{"compound": "Mg₃Y₄Ru₂ (110)", "space_group": "P2/m", "system": "3.4 Å film", "method": "r2SCAN meta-GGA", "mean distance to the nearest neighbour [Å]": 2.581, "distance between the film's outermost nuclei [Å]": 4.337, "shortest distance between two atoms [Å]": 2.322}
{"compound": "Cs2Hg3Ge2S8", "space_group": "P-1", "system": "(001) surface, 8.5 Å film", "method": "r2SCAN meta-GGA", "mean distance to the nearest neighbour [Å]": 2.409, "distance between the film's outermost nuclei [Å]": 7.940, "shortest distance between two atoms [Å]": 2.107}
{"compound": "Sc₂NiAl", "system": "slab cut parallel to the (110) plane, about 9 Å thick, with In for the outermost Al", "method": "DFT (PBEsol)", "mean distance to the nearest neighbour [Å]": 2.643, "height between the outermost atoms [Å]": 7.096, "distance from a replaced site to the nearest atom of the rest of the film [Å]": 2.923}
{"compound": "SrCaAuAl (110)", "space_group": "Amm2", "system": "6.2 Å film", "method": "r2SCAN meta-GGA", "mean distance to the nearest neighbour [Å]": 2.833, "distance between the film's outermost nuclei [Å]": 4.910, "shortest distance between two atoms [Å]": 2.503}